With PBEsol, we obtain for Hf3ZrAl2 (P-3m1) an isotropic aggregate V$_P$ of 4.541 km s⁻¹, a v$_t$ (polycrystal) of 2.534 km s⁻¹ and a θ$_D$ from the mean sound velocity of 312.3 K.

With LDA, we obtain for the (010) facet of FeIr$_5$ (Cm, no. 8) (5.4 Å thick film) a total magnetic moment per atom of 0.53 μ_B/atom.

With HSE06, we obtain for the (010) facet of MnCo$_3$Ga$_2$ (Cmmm, no. 65) (17.8 Å thick film) a calculated E$_g$ of 0.00 eV.

Calculations on the neutral Vac$_\text{Pd}$ defect (site 1 of 4) in Sr$_3$YPd$_8$ (Cm, no. 8) (36-atom supercell) with r2SCAN yield an average outward movement of the atoms coordinating the defect site of -0.005 Å and a largest displacement of a host atom of 0.285 Å.

Calculations on the (11-20) facet of Sc$_4$Au$_3$In (R-3m, no. 166) (12.0 Å thick film) with r2SCAN yield a work function of 3.82 eV.

Calculations on a neutral Mg-on-Si antisite in Mg2Si (P4/nmm) (24-atom cell) with HSE06 (remark: doubtful) yield an electronic density of states near the Fermi level (within about 0.4 eV) of 0.235 states/eV per atom.

With LDA, we obtain for the neutral Vac$_\text{Ru}$ defect in NbRuRhPt (Pmmm, no. 47) (relative to the pure elements, supercell of 32 atoms) (remark: doubtful: it includes the strain energy of another functional's geometry) a ΔE$_f$ of 2.32 eV.

Calculations on the Hg$_\text{Au}$ defect in Sr$_2$Pt$_3$AuSi$_4$ (P-4m2, no. 115) (site fraction 1/4) with vdW-DF-cx yield an electronic density of states near the Fermi level (within about 0.4 eV) of 0.412 states/eV per atom.

With HSE06+D3(BJ), we obtain for the Se$_\text{Te}$ defect in SiTeI (C2/m, no. 12) (with 8.33% selenium) (remark: doubtful: differences from other cells or methods may come from unequal k-meshes, smearings or other settings) a calculated max. energy gap near E$_F$ of 1.713 eV and a calculated E$_{gap}$ (HOMO-LUMO) of 1.713 eV.

With rev-vdW-DF2, we obtain for the (11-20) facet of Ti$_3$TaC$_2$N$_2$ (R-3m, no. 166) (6.1 Å thick film) (remark: doubtful: it includes the strain energy of another functional's geometry) a surface formation energy of 3.47 J/m^2.

Calculations on the (11-20) facet of CaYS$_2$ (P6$_3$/mmc, no. 194) (9.7 Å thick film) with LDA yield a work function of 2.83 eV.

With SevenNet-0 (machine-learned potential), we obtain for Cu4TiGeSe6 (Cm) an average volume per atom of 22.3 Å3/atom.

With PBEsol, we obtain for Ru substituting for Ta in β-Li3TaO4 (C2/c) (1 in 4) (remark: doubtful: differences from other cells or methods may come from unequal k-meshes, smearings or other settings) a maximum spin magnetic moment on a single atom of 1.564 Bohr magnetons.

With SevenNet-0 (machine-learned potential), we obtain for Sr$_3$Nb$_2$O$_8$ (R-3m, no. 166) an average volume per atom of 16.4 Å3/atom.

With r2SCAN+D3(BJ), we obtain for a 2D slab of ordered W$_{0.2}$Mo$_{0.8}$Se$_2$ (Cm, no. 8) (thickness of 2 layers) a cleaving energy of 0.47 J/m^2.

With r2SCAN, we obtain for the (100) facet of MgZr (P4/nmm, no. 129) (9.2 Å thick film) an electronic density of states near the Fermi level (within about 0.2 eV) of 1.010 states/eV per atom.

Calculations on the neutral Va$_\text{S}$ defect (next to 2 Mo and 1 V) in a sheet of VMoNbS$_6$ (relative to the pure elements, supercell of 27 atoms) with PET-OMat-S (machine-learned potential) yield a ΔE$_f$ of 2.66 eV.

Calculations on a neutral Se vacancy (site 1 of 2) in a sheet of ReSeTe (36-atom cell) with HSE12s+SOC yield a calculated max. energy gap near E$_F$ of 0.804 eV and a calculated E$_{gap}$ (HOMO-LUMO) of 0.804 eV.

Calculations on As$_2$SSe$_2$ (C2/m, no. 12) with rev-vdW-DF2 yield an average volume per atom of 22.2 Å3/atom.

Calculations on the (101) facet of Mg$_4$FeRh$_5$ (P4/mmm, no. 123) (6.0 Å thick film) with r2SCAN yield a total magnetic moment per atom of 0.57 μ_B/atom.

With r2SCAN, we obtain for the N$_\text{S}$ defect (site 2 of 4) in a sheet of TaMo$_3$S$_4$Se$_4$ (site fraction 1/12) an electronic density of states near the Fermi level (within about 0.4 eV) of 0.274 states/eV per atom.

With HSEsol, we obtain for KCaSbI$_6$ (P312, no. 149) a calculated E$_g$ of 3.21 eV.

Calculations on Nb$_8$MoRh$_7$ (Cmmm, no. 65) (two solute atoms far from each other) with PBEsol yield an electronic density of states near the Fermi level (within about 0.4 eV) of 0.853 states/eV per atom.

Calculations on the Co$_\text{Rh}$ defect in Mn$_3$RhN (P-4m2, no. 115) (site fraction 1/8) with PBEsol yield an electronic density of states near the Fermi level (within about 0.4 eV) of 0.785 states/eV per atom, a total spin magnetic moment of the cell of 0.094 Bohr magnetons and a maximum spin magnetic moment on a single atom of 2.277 Bohr magnetons.

With LDA, we obtain for Pt$_6$Al$_8$Si (R-3, no. 148) an electronic density of states near the Fermi level (within about 0.4 eV) of 0.187 states/eV per atom.

Calculations on the Ag$_\text{Ti}$ defect in Hf$_2$Nb$_2$TiC$_5$ (R3m, no. 160) (site fraction 1/4) with r2SCAN yield an electronic density of states near the Fermi level (within about 0.4 eV) of 0.324 states/eV per atom.

With PBEsol, we obtain for a sheet of PbSnTe2 (Amm2) (1 layer) (remark: doubtful) a conduction band minimum below the vacuum level of 3.32 eV.

Calculations on the neutral Vac$_\text{P}$ defect (9-fold site) in CaRu$_6$P$_4$ (P-6m2, no. 187) (33-atom supercell) with r2SCAN yield an electronic density of states near the Fermi level (within about 0.4 eV) of 0.712 states/eV per atom.

With r2SCAN, we obtain for S substituting for N (site 3 of 3) in Nb2Mo3N5 (P-6m2) (1 in 20) an electronic density of states near the Fermi level (within about 0.4 eV) of 0.406 states/eV per atom.

With r2SCAN+rVV10, we obtain for the neutral Vac$_\text{Rh}$ defect in RhCo$_2$Pt (P4/mmm, no. 123) (32-atom supercell) an electronic density of states near the Fermi level (within about 0.4 eV) of 0.863 states/eV per atom, a spin polarisation near the Fermi level of -60.53 %, a total spin magnetic moment of the cell of 43.9 Bohr magnetons and a maximum spin magnetic moment on a single atom of 2.259 Bohr magnetons.

Calculations on PdPt3Se8 (R-3) with r2SCAN yield an average volume per atom of 19.8 Å3/atom.

With HSE06, we obtain for Li4Ge2S3O3 (P1) an average volume per atom of 14.6 Å3/atom.